formula & symmetry & case & functional & remark & result \\
\hline
Mg$_{2}$YPd$_{4}$Al(11$\bar{2}$0) surface & R$\bar{3}$m, #166 & 4.5 Å thick film & HSE06 hybrid DFT & - & electronic density of states near the Fermi level (within about 0.2 eV) 0.390 states/eV per atom \\
ZrAu$_{2}$Ga(110) surface & Fm$\bar{3}$m, #225 & 11.6 Å thick film & HSE06 hybrid DFT & - & electronic density of states near the Fermi level (within about 0.2 eV) 0.416 states/eV per atom \\
Mg$_{4}$Ag$_{3}$(100) surface & I4/mmm, #139 & 5.0 Å thick film & r2SCAN meta-GGA & doubtful & electronic density of states near the Fermi level (within about 0.2 eV) 0.357 states/eV per atom \\
Mg2Zr2Zn & I4/mmm & - & r2SCAN+D3(BJ) & - & electronic density of states near the Fermi level (within about 0.2 eV) 0.630 states/eV per atom \\
Ba$_{2}$MgAu$_{6}$Al(11$\bar{2}$0) surface & R$\bar{3}$m, #166 & 10.3 Å thick film & r2SCAN meta-GGA & - & electronic density of states near the Fermi level (within about 0.2 eV) 0.376 states/eV per atom \\
CoAuIn$_{3}$(11$\bar{2}$0) surface & P3m1, #156 & 4.5 Å thick film & r2SCAN+rVV10 & - & electronic density of states near the Fermi level (within about 0.2 eV) 0.752 states/eV per atom \\
SrMgNiGa & R3m & - & HSE06 hybrid DFT & - & electronic density of states near the Fermi level (within about 0.2 eV) 0.436 states/eV per atom; average Fermi velocity 6.647 10⁵ m/s \\
V5Ru6Si & Cmmm & (010) surface, 6.3 Å film & N12 & - & electronic density of states near the Fermi level (within about 0.2 eV) 1.058 states/eV per atom \\
Pt$_{5}$Ag$_{6}$(001) surface & C2/m, #12 & 13.3 Å thick film & HSE06 hybrid DFT & - & electronic density of states near the Fermi level (within about 0.2 eV) 0.401 states/eV per atom \\
ordered CdSe$_{0.5}$Te$_{0.5}$ & P4/nmm, #129 & - & DFT (PBEsol) & - & electronic density of states near the Fermi level (within about 0.2 eV) 0.323 states/eV per atom \\
SrAu$_{2}$Zn$_{2}$(100) surface & I4/mmm, #139 & 8.4 Å thick film & DFT (PBEsol) & doubtful & electronic density of states near the Fermi level (within about 0.2 eV) 0.453 states/eV per atom \\
AuIn$_{3}$ & - & film with its surfaces parallel to the (100) planes, ≈10-Å-thick layer & HSE06 hybrid DFT & - & electronic density of states near the Fermi level (within about 0.2 eV) 0.368 states/eV per atom \\
SrMgZn & - & film with its surfaces parallel to the (001) planes, film thickness ~8 Å, plane indexed on the ordered lattice, Ca replacing the outermost Sr atoms & HSE06 hybrid DFT & - & electronic density of states near the Fermi level (within about 0.2 eV) 0.572 states/eV per atom \\
Hf$_{2}$Ti$_{4}$In$_{2}$C & I4/mmm, #139 & - & DFT-LDA & - & electronic density of states near the Fermi level (within about 0.2 eV) 1.113 states/eV per atom \\
LaAuAs & P6$_{3}$/mmc, #194 & - & HSE06 hybrid DFT & - & electronic density of states near the Fermi level (within about 0.2 eV) 0.649 states/eV per atom \\
YCu4Zn2 & I4/mmm & - & HISS & - & electronic density of states near the Fermi level (within about 0.2 eV) 0.383 states/eV per atom \\